First-principles data

An N atom (bonded to 2 C and Ti; one of 3 alike) of intact adsorbed Ti(NMe2)4 on amorphous Si3N4 with 4.3 NH2 and 4.3 NH per nm² (coverage 0.86 per nm²) was studied in r2SCAN on r2SCAN+rVV10 geometries (remark: one small patch, and a learned potential made the glass; the surface is metastable, as it has a lower form; partly dissociated, with a bond stretched by over 18%; a bond of the surface opens), where its ground-state QTAIM charge of N equals -1.24 e, its Bader charge on core-ionised N, counting the hole's positive charge equals -1.18 e, its Bader electrons gained by the adsorbate upon core-hole creation (overestimates the charge transfer) equals 0.12 and its full span of initial-state N 1s XPS shifts within the set of like atoms (highest − lowest) equals 0.29 eV.